glassy La2Si2O7, reaction Si-O + HBr → Si-Br + H-O of one molecule with one Si-O bond, at one 1.68 Å bond picked for a low transition state, with the attacked Si bonded to 4 O, and the leaving O to 2 Si and 1 La at angles of 115° and 122° to the bond, before the molecule comes
functional: r²SCAN+rVV10
remark: a learned potential made the glass
partial charge of the attacked silicon from Bader analysis: 3.21 e
Bader charge q(O) of the leaving atom: -1.65 e

amorphous SiO2 with one OH group to six Si (modelled as Si36O75H6), reaction Si-OH + CH3OH → Si-OCH3 + H2O of one molecule with one Si-OH bond, at one 1.62 Å bond picked for a low product, with the attacked Si bonded to 4 O, and the leaving O to 1 H and 1 Si at an angle of 115° to the bond, in the product
functional: r²SCAN+rVV10
remark: the glass is a bond-switching model
partial charge of the attacked silicon from Bader analysis: 3.26 e
Bader charge of the molecule-derived O: -1.39 e

glassy Zn2SiO4, reaction Si-O + HCl → Si-Cl + H-O of one molecule with one Si-O bond, product, typical Si–O bond of 1.65 Å, attacked Si: 4 O, leaving O: 1 Si, 2 Zn at 117°, 134° to the bond
functional: r²SCAN+rVV10
remark: a learned potential made the glass; other bonds change too; the molecule splits at another bond first; the attacked bond doesn't fully break
partial charge of the attacked silicon from Bader analysis: 3.20 e
Bader charge q(O) of the leaving atom: -1.46 e
Bader charge of the molecule-derived Cl: -0.70 e
AIM charge on the hydrogen atom being transferred: 0.66 e

a-Si:H supercell of composition H12Si108 (hydrogen atomic fraction 10%), reaction Si-Si + CH3OH → Si-OCH3 + H-Si of one molecule with one Si-Si bond, at one 2.47 Å bond picked for a low transition state, with the attacked Si bonded to 4 Si, and the leaving Si to 4 Si at angles of 102°, 104° and 135° to the bond, in the product
functional: r²SCAN+rVV10
remark: a learned potential made the glass
partial charge of the attacked silicon from Bader analysis: 0.72 e
Bader charge q(Si) of the leaving atom: 0.87 e
Bader charge of the molecule-derived O: -1.43 e
AIM charge on the hydrogen atom being transferred: -0.65 e

phosphosilicate glass with one P to eight Si (modelled as Si32P4O74), reaction Si-O + H2S → Si-SH + H-O of one molecule with one Si-O bond, at one 1.63 Å bond picked for a low transition state, with the attacked Si bonded to 4 O, and the leaving O to 2 Si at an angle of 127° to the bond, at the transition state
functional: r²SCAN+rVV10
remark: the glass is a bond-switching model
partial charge of the attacked silicon from Bader analysis: 3.17 e
Bader charge q(O) of the leaving atom: -1.54 e
Bader charge of the molecule-derived S: -0.42 e
AIM charge on the hydrogen atom being transferred: 0.47 e

glassy HfSiO4, reaction Si-O + NH3 → Si-NH2 + H-O of one molecule with one Si-O bond, single representative site in the absence of the molecule, bond length 1.62 Å, bond angle 133° at O, nearest neighbors 4 O for the attacked Si and 2 Si for the leaving O
functional: r²SCAN+rVV10
remark: a learned potential made the glass
partial charge of the attacked silicon from Bader analysis: 3.25 e
Bader charge q(O) of the leaving atom: -1.62 e

x = 1.75 composition of a-SiOₓ modeled by Si40O70, reaction Si-Si + HBr → Si-Br + H-Si of one molecule with one Si-Si bond, at the first-order saddle point, one 2.32 Å Si–Si bond taken as typical, attacked Si bonded to 3 O and 1 Si, leaving Si to 2 O and 2 Si angled at 106°, 106°, 117° from the bond
functional: r²SCAN+rVV10
remark: the glass is a bond-switching model; other bonds change too
partial charge of the attacked silicon from Bader analysis: 3.03 e
Bader charge q(Si) of the leaving atom: 1.90 e
Bader charge of the molecule-derived Br: -0.47 e
AIM charge on the hydrogen atom being transferred: -0.68 e